[DD-PBE0 on HSE06 geometries] silicon (Si), Cl in an interstitial position (Cl_i), charge 0, spin 1/2, about C2 symmetry, nucleus: Si with 4 Si at 2.35 to 2.36 Å, 3.25 Å from the atom with the most spin, mean of 2 alike (remark: the cell is far too small for this state; sensitive to the k-mesh; the isotropic part lacks core polarization): isotropic ²⁹Si hyperfine coupling a = -15.9 MHz, axial ²⁹Si hyperfine coupling b (A∥ = a + 2b) = 0.34 MHz
[DD-PBE0 on HSE06 geometries] quartz (silica) [#154], complex of an O vacancy and S on the O site (V_O–S_O), charge -1, spin 1/2, about C1 symmetry, nucleus: Si with 4 O at 1.58 to 1.62 Å, 5.18 Å from the atom with the most spin (remark: a lower, rearranged state exists; the isotropic part lacks core polarization): isotropic ²⁹Si hyperfine coupling a = -15.4 MHz, axial ²⁹Si hyperfine coupling b (A∥ = a + 2b) = -1.26 MHz